Computed values

At the HSE06@PBE level, a sheet of Sb4Se3Te3 (+1.5% biaxial strain in its plane) shows an EA of 4.86 eV. At the DFT-PBEsol level, a 2D sheet of Ga4S3Se (remark: doubtful) shows an EA of 3.80 eV. At the PBEsol+D3(BJ) level, a 2D sheet of GeS8Sn3 (+3% uniaxial strain along a shortest lattice vector) shows an EA of 5.61 eV. At the rev-vdW-DF2 level, a 2D sheet of MoSe3TeW (remark: doubtful) shows an EA of 4.14 eV. According to HSEsol, a sheet of GeSb2Se4 (+1% uniaxial strain in its plane, at right angles to a shortest lattice vector) (remark: doubtful) has an EA of 4.89 eV. At the r2SCAN+rVV10 level, a sheet of Pb2SeTe shows an EA of 3.32 eV. According to DFT-PBE, a 2D sheet of MoO6W (+1.5% uniaxial strain along a shortest lattice vector) (remark: doubtful) has an EA of 6.94 eV. At the hybrid DFT (HSE06) level, a 2D sheet of O2Sn (+2% uniaxial strain in its plane, at right angles to a shortest lattice vector, other dimensions held) shows an EA of 5.26 eV. At the HSE06@PBE level, a 2D sheet of MoS8W3 (-1% uniaxial strain in its plane, at right angles to a shortest lattice vector) shows an EA of 3.49 eV. At the rSCAN level, a sheet of GeSb2Te4 (+1% uniaxial strain in its plane, at right angles to a shortest lattice vector) (remark: doubtful) shows an EA of 4.30 eV. At the hybrid DFT (HSE06) level, a 2D sheet of BiBr4Li (+1% biaxial strain in its plane) shows an EA of 4.34 eV. According to DFT (LDA), a 2D sheet of GaTe (+0.8% biaxial strain in its plane) has an EA of 3.99 eV. At the DFT (r2SCAN) level, a 2D sheet of GaInS2 (remark: doubtful) shows an EA of 4.42 eV. At the DFT (LDA) level, a 2D sheet of BiGeSbTe4 (+1.2% biaxial strain in its plane) (remark: doubtful) shows an EA of 5.39 eV. At the PBEsol+D3(BJ) level, a 2D sheet of As2Te3 (+0.75% uniaxial strain along a shortest lattice vector) shows an EA of 4.20 eV. According to HSE06+D3(BJ), a 2D sheet of Bi3SbSe6 (remark: doubtful) has an EA of 4.80 eV. At the DFT-PBEsol level, a sheet of SbScSe2Te (remark: doubtful) shows an EA of 4.07 eV. According to PW91, a 2D sheet of S4SnTi (+2.4% biaxial strain in its plane) has an EA of 6.50 eV. According to DFT-PBEsol, a 2D sheet of MgO2Sn (+2% biaxial strain in its plane) has an EA of 2.86 eV. At the DFT-PBEsol level, a 2D sheet of SSb2Te2 (+2.25% biaxial strain in its plane) (remark: doubtful: the k-points may have missed a band edge, or a crossing of bands) shows an EA of 5.14 eV. According to HSE06@PBE, a 2D sheet of Se2W (+2% biaxial strain in its plane) has an EA of 3.54 eV. At the RPBE level, a 2D sheet of I4InNa shows an EA of 4.85 eV. According to HSE03, a sheet of Mo2SeS3 (+0.8% biaxial strain in its plane) (remark: doubtful) has an EA of 3.81 eV. At the r2SCAN+SOC level, a sheet of Hf2S3Se shows an EA of 5.05 eV. According to DFT-PBEsol, a sheet of PbBi2Se4 (+2% uniaxial strain in its plane, at right angles to a shortest lattice vector) has an EA of 5.20 eV. According to LDA+SOC, a 2D sheet of MoTe6W2 has an EA of 3.86 eV. At the DFT (r2SCAN) level, a sheet of MoWTe4 shows an EA of 3.61 eV. At the DFT-PBEsol level, a sheet of Bi3InTe6 (remark: doubtful) shows an EA of 4.88 eV. At the DFT (LDA) level, a 2D sheet of SeTeW (+2.4% biaxial strain in its plane) shows an EA of 4.22 eV. According to DFT-PBE, a 2D sheet of Bi2MnS4 has an EA of 4.76 eV. At the hybrid DFT (HSE06) level, a sheet of InTe shows an EA of 3.78 eV. At the DFT (r2SCAN) level, a 2D sheet of CuF2 shows an EA of 6.48 eV.